HSE06 ΔSCF on r²SCAN geometries run on HfZrO4 in Pc, Y on Zr's site next to interstitial H, polar orthorhombic phase, Hf and Zr in alternate (001) planes, charge -2, atom: Hf with 1 H at 2.01 Å and 7 O at 2.02 to 2.26 Å, 2.0 Å from the defect (remark: such values missed their lab check, which had only other elements; the frozen core may make Hf's shifts 10 to 20% too large) finished: Hf 4f core-electron binding energy shift (ΔCEBE) relative to the pristine lattice = -0.60 eV
HSE06 run on diamond cubic Si in Fd-3m, Ge on Si's site next to interstitial Cu, charge 0, spin 1/2, about C2v symmetry, nucleus: Ge with 4 Si at 2.39 to 2.44 Å and 1 Cu at 2.79 Å, part of the defect, 2.79 Å from the atom with the most spin (remark: probably depends on the cell's size; the isotropic part lacks core polarization) finished: ⁷³Ge hyperfine principal value A1 (ordered by increasing magnitude) = -17.3 MHz, intermediate-magnitude principal value of the ⁷³Ge hyperfine tensor = -17.4 MHz, largest-magnitude principal value of the ⁷³Ge hyperfine tensor = -17.7 MHz
r²SCAN on HSE06 geometries run on carbon in Fd-3m, cubic, Al_C–Be_C, charge 0, spin 1/2, about Cs symmetry, nucleus: Be with 6 C at 1.63 to 1.89 Å and 1 Al at 1.94 Å, part of the defect, 3.4 Å from the atom with the most spin finished: ⁹Be Fermi contact parameter = 0.84 MHz, ⁹Be anisotropic hyperfine parameter b (A∥ = a + 2b) = -0.34 MHz, CQ(⁹Be) = 1.47 MHz, atomic spin population (Voronoi partitioning) = 0.008 electrons
optB88-vdW//rev-vdW-DF2 run on dissociation Si3H8* → SiH3SiH2* + SiH3* on the Si-terminated RhSi(011) surface (MnP structure, axis setting b < a < c) precovered with 12.6 Si atoms per nm², supercell area of 1.58 nm² (remark: the same calculation in rev-vdW-DF2 missed its lab check on clean surfaces' barriers; the search may have missed a lower arrangement of the layer) finished: forward barrier Ea,fwd, referenced to the adsorbed reactant = 0.85 eV, ETS − E(separately adsorbed products) = 1.81 eV, transition-state level on the energy profile, with the gas-phase reactant as zero = 0.15 eV
harmonic transition-state theory on rev-vdW-DF2 run on reaction Mo((CH3)3CN)2Cl2* → Mo(CH3C(CH2)(CH3)N)((CH3)3CN)Cl2* + H* on Mo(110) precovered with 9.1 CO per nm², supercell area of 1.75 nm² (remark: this method missed its lab check on clean surfaces' barriers; the surface itself rearranges; the layer rearranges into a higher form than its reference, and a lower one may exist; it may split as it lands; a ligand has nearly left the adsorbed molecule; may be too fast, as any rise to the separated fragments isn't counted) finished: log10(kf/s⁻¹) at 200 °C = 5.8, log10(kf/s⁻¹) at 300 °C = 7.1, log10(kf/s⁻¹) at 400 °C = 8.0
PBEsol on r²SCAN+rVV10 geometries run on ferroelectric Pca2_1 HfO2(001) film sandwiched between W(110) electrodes under short-circuit conditions, 8 cation planes thick, bcc W strained to fit the film, abrupt single-domain model, polarization counted from cubic fluorite, with 1/2 H added for each outermost cation at its top interface, polarized toward the top interface (remark: not checked against measurements) finished: out-of-plane electric field in the film (negative when opposite to the polarization) = 1.8 MV/cm
PBEsol + non-self-consistent spin-orbit coupling on rescaled r²SCAN geometries run on tantalum nitride in Fm-3m, cubic, freestanding [100]-oriented nanowire, 0.61 nm in diameter,, wire stoichiometry Ta6N6, 12 atoms in the 1D unit cell, temperature 300 K, axial current flow (remark: not checked against measurements; partly reconstructed from the ideal cut) finished: ballistic conductance Gb = 4.14 G₀, G_ballistic/A = 1.12 ×10¹⁵ S/m², ballistic conductance per unit area normalised by its bulk value = 0.791, bulk-normalized conductivity (CRTA, same τ as bulk) = 0.617
HSE06 on r²SCAN geometries run on amorphous In-Ga oxide (In:Ga = 1:5), O atom (bonded to 3 Ga; 3.36 Å from the defect) at interstitial H (charge +1; as a hydroxyl; nearest metals Ga at 2.3 Å, Ga at 2.6 Å, Ga at 2.8 Å, Ga at 2.8 Å and Ga at 2.8 Å) (remark: such values missed their lab check; a learned potential made the glass; the sign means little, as η is near 1) finished: ¹⁷O C_Q = -3.58 MHz
r2SCAN run on cobalt aluminide in Pm-3m, cubic, compression ∥ [111], all other σij = 0 finished: transverse strain ε_[1-10] under an applied compressive strain of 12% = 2.2 %, transverse strain ε_[1-10] under an applied compressive strain of 14% = 2.6 %, transverse strain ε_[1-10] under an applied compressive strain of 16% = 3.0 %
r²SCAN+rVV10 run on initially bare GaAs(110), after adsorbing 6.7 HBr per nm², removal of one surface atom as AsBr3(g), 1.35 nm² cell (remark: not checked against measurements; a rebuilt layer, which a real surface needn't reach; an upper bound) finished: energy of removal at the most favourable site found, using surface ligands where any are needed = 4.40 eV
HSE06 on r²SCAN geometries run on cubic BN (F-43m) containing 1.3×10²¹ cm⁻³ substitutional C on B sites (1.56% site fraction), periodically repeated neutral impurity with 3m point symmetry, at the pure host's r2SCAN lattice constants, SOC not included (remark: not checked against measurements) finished: theoretical band gap of the pristine host = 5.786 eV
HSE06 run on Zn2SnO4 in P4122, Ir on Sn's site finished: minimum Ir–O interatomic distance in charge state -1 = 2.05 Å, displacement of Ir from the lattice site in charge state -1 = 0.06 Å
DD-PBE0 on r²SCAN geometries run on one excess Co atom in organosilicate low-k dielectric (SiCOH) with 1/4 of bridges as CH2, +1 charge state, Fermi level at the middle of the gap, averaged over supercells using the most stable site in each (remark: not checked against measurements; the glass is a bond-switching model) finished: solution energy relative to an isolated Co atom = -1.10 eV
HISS run on As on Ga's site with added H near the interface of Al2O3 on cation-terminated In0.5Ga0.5As(001), 3.1 Å inside In0.5Ga0.5As from interface 1, the cation-terminated top In0.5Ga0.5As (001) surface capped by Al2O3 (remark: one site in one model; one charge is only metastable; its depth differs with its charge; the same calculation in HSE06 missed its lab check) finished: ε(0/-1) − E_VBM, In0.5Ga0.5As = 0.91 eV
HSE06 (partly with r²SCAN force constants) + T-matrix run on 4H-silicon carbide, Ni_Si, 4H phase, h site of the Si sublattice, -2 charge state, spin moment 2 μB (remark: not checked against measurements; the defect's scattering is probably a little low; a charged defect's resonance can depend on the cell's size; leaves out scattering by the defect's spin or reorientation; from a small supercell, whose images affect the defect strongly) finished: lowest resonant phonon-scattering frequency, sharp or broad, from the scattering phase shifts = 5.0 THz
ωB97M-V//r²SCAN+rVV10 run on unpassivated clean GaN(10-10) surface, reaction N2H4(g) → NH2* + NH2* (dissociative adsorption; NH2 goes to the Ga atom and NH2 to the N atom) at two top atoms that face each other across a trough (bare Ga and bare N), 1.32 nm² supercell (remark: r2SCAN+rVV10 missed its lab check on barriers) finished: activation energy from the adsorbed state = 2.97 eV, ETS relative to separated reactants = 0.86 eV, reverse barrier = 2.50 eV
HSE06 on r²SCAN geometries run on amorphous In-Ga-Zn oxide (In:Ga:Zn = 4:1:1), O atom (bonded to 1 In and 2 Zn; 2.51 Å from the defect) at interstitial H (charge -1; as H on metal; nearest metals Zn at 1.8 Å, In at 1.8 Å, Zn at 3.2 Å, Ga at 3.4 Å and Ga at 3.7 Å) (remark: such values missed their lab check; a learned potential made the glass; usually not the lowest form at this charge; includes a lasting rearrangement of the glass) finished: ¹⁷O C_Q = 5.09 MHz
RPBE on rescaled r²SCAN geometries run on ruthenium in P63/mmc, hexagonal, Cl-N complex (off-center substitutional Cl at the Ru site, interstitial N), periodic simulation cell of 96 sites (remark: not checked against measurements; may include binding to the vacancy beside Cl; the interaction reaches far, so further shells and periodic images may matter) finished: binding energy Eb in the most energetically favorable arrangement identified (positive values indicate attraction) = 0.972 eV
r2SCAN run on tantalum phosphide in I41md, tetragonal, freestanding [100]-oriented nanowire, 2.05 nm in diameter,, Ta35P35 per period, 70 atoms in total (remark: this method missed its lab check on elements' work functions; partly reconstructed from the ideal cut; magnetic here, unlike the bulk, perhaps spuriously) finished: electron work function = 4.15 eV
PBEsol ΔSCF on r²SCAN geometries run on wurtzite AlN in P63mc, Li on Al's site next to Si on Al's site, charge -1, atom: Si with 4 N at 1.70 to 1.80 Å, part of the defect (remark: such values missed their lab check; the frozen core may make Si's shifts 10 to 20% too large) finished: Si 2p BE shift referenced to the silicon-on-aluminum defect with charge +1 = -1.19 eV
r²SCAN molecular dynamics run on amorphous SiO2 surface with a free OH density of 1.4 nm⁻², one impact of a neutral 25 eV Ne atom, incident along the normal, aimed at a point 0.1 Å from the highest Si atom, on a line that passes 1.28 Å from O at the top and 1.96 Å from H 0.1 Å above the top, slab at 0 K, depths below the host's highest atom, negative above it (remark: one trajectory, not a mean; a learned potential made the glass) finished: depth coordinate of the projectile at time 0.8 fs = -2.52 Å, depth coordinate of the projectile at time 5.1 fs = -1.87 Å, depth coordinate of the projectile at time 9.3 fs = -1.23 Å, depth coordinate of the projectile at time 14 fs = -0.59 Å, depth coordinate of the projectile at time 18.7 fs = -0.16 Å, depth coordinate of the projectile at time 21.2 fs = -0.08 Å
r²SCAN+rVV10 run on layered hexagonal (held flat) AlN with Ca on 4.17% of the cation sites and Sn on 4.17% of the cation sites, stress-free, one quasi-random Al44Ca2Sn2N48 cell (remark: not checked against measurements) finished: energy relative to the wurtzite phase = 232.8 meV per formula unit
transition-state theory with Eckart tunneling on ωB97M-V//ωB97X-D3(BJ) run on gas-phase abstraction Pt(MeCp)(CH3)3 + CF3 → Pt(cyclo[C(CH2)CHCHCHCH])(CH3)3 + CHF3 (remark: not checked against measurements) finished: log10 of the bimolecular rate constant in cm³/(molecule·s) at 100 °C (high-pressure limit) = -17.5, log10 of the bimolecular rate constant in cm³/(molecule·s) at 200 °C (high-pressure limit) = -17.0, log10 of the bimolecular rate constant in cm³/(molecule·s) at 300 °C (high-pressure limit) = -16.5, log10 of the bimolecular rate constant in cm³/(molecule·s) at 400 °C (high-pressure limit) = -16.2
r2SCAN run on TiC in Fm-3m, Pd migration by the interstitial mechanism finished: Bader charge on Pd in the most stable configuration = -0.58 e, magnetic moment of Pd in the lowest-energy state = 0 μ_B, relaxation volume Ω_rel of the lowest-energy state = 21.0 Å3, nearest palladium-carbon separation in the lowest-energy state = 2.09 Å, nearest palladium-titanium separation in the lowest-energy state = 2.36 Å
r2SCAN run on polar Pca2₁ phase of Hf0.5Zr0.5O2 with 12.5 cat.% Y and 6.25 cat.% W, unstressed, a single quasi-random Hf13Zr13Y4W2O64 supercell, uniform P reversal in which polar and spacer layers trade places (remark: not checked against measurements) finished: polarisation switching barrier = 23.1 meV per formula unit, energy of the switched state referenced to the as-built state, dopants staying on the same sites = 1.7 meV per formula unit, spontaneous polarization Ps (half the switched charge along c) = 44.9 μC/cm²
HSE06 run on Al7BN8 in Cm, monoclinic, Ni_B, chemically ordered alloy, elemental reservoirs (Δμi = 0 for all species) (remark: a hybrid suits this metal reservoir poorly; not checked against measurements) finished: defect formation energy E^f for a mid-gap Fermi level = 0.82 eV, equilibrium charge state for a mid-gap Fermi level = -1 e, formation energy E_f of the defect with charge 0 for a Fermi level at the top of the valence band = 1.74 eV, formation energy E_f of the defect with charge -1 for a Fermi level at the top of the valence band = 3.34 eV, formation energy E_f of the defect with charge -2 for a Fermi level at the top of the valence band = 7.51 eV
HISS run on (V_O + F) near the interface of amorphous SiO2 with overlying monoclinic HfO2(001), at a depth of 0.5 Å in monoclinic HfO2 from interface 2 (remark: one site in one model; not checked against measurements) finished: fluorine binding energy (positive when bound, relative to the free atom) for a charge-conserving reaction at q = 0 = 5.81 eV
r²SCAN + defect scattering theory run on Al3Ir in P63/mmc, hexagonal, O_i–V_Al, Al(4f) vacancy (remark: not checked against measurements; the lattice has imaginary phonons in one or more functionals; may not be converged with the cell's size; a host atom left its site as it relaxed) finished: Tr(Δρ0)/(3c) (c → 0) = 66.6 μΩ cm per at.%, a-axis residual resistivity per atomic percent in the dilute limit = 61.5 μΩ cm per at.%, specific residual resistivity along the c axis (dilute limit) = 76.7 μΩ cm per at.%
HISS run on V_N near the Si3N4/Al0.25Ga0.75N interface on the polar faces of Al0.25Ga0.75N, 5.9 Å into the Al0.25Ga0.75N from interface 2, the N face, (000-1), of Al0.25Ga0.75N against Si3N4, total charge +1, reaction: the N vacancy + H2 → 2 H on its cations (remark: one path at one site in one model; the start is hardly a minimum; not checked against measurements) finished: barrier for the forward reaction = 0.00 eV, reaction energy (negative = exothermic) = -2.41 eV
DD-r²SCAN run on zinc selenide, Se_i, N↑ − N↓ equivalent to 1 μB at q = +1 and 0 μB at q = 0 (remark: such values missed their lab check) finished: E_rel (q = +1, from the q = 0 geometry) = 0.32 eV, HR factor, q = +1, starting at the q = 0 geometry = 24, effective phonon energy ħΩ in charge state +1, along the +1/0 configuration coordinate = 12 meV, E_rel (q = 0, from the q = +1 geometry) = 0.41 eV, HR factor, q = 0, starting at the q = +1 geometry = 27, effective phonon energy ħΩ in charge state 0, along the +1/0 configuration coordinate = 14 meV
rev-vdW-DF2 run on the reaction Rh(acac)(cod)* + O* → Rh(cyclo[CCH2CH2CHCHCH2CH2CH])(acac)* + OH* on Rh(100), acac: acetylacetonate, cod: 1,5-cyclooctadiene finished: length of the breaking C-H bond in the transition state = 1.35 Å, transition-state H–O distance for the bond being formed = 1.41 Å, rigid-slab imaginary frequency at the first-order saddle point, given as a positive number = 1263 cm⁻¹, q_Bader(ads) at the TS = -1.01 e, change in forward activation energy on including zero-point energy = -0.13 eV
HSE06 run on 2H-tungsten disulfide in P63/mmc, hexagonal, Ta_i (remark: a lower state may be missing; spin-orbit coupling matters here, and is left out; less sure for a partly filled d or f shell; a charge may not be stable; this method missed its lab check) finished: (0/-1) thermodynamic transition level below the conduction band edge = 0.09 eV